Simulation summary

Compound, Space group, Method, Volume per atom [Å3/atom]
tetragonal PbGeTe₆, "P4/mmm, no. 123", PBEsol, 30.4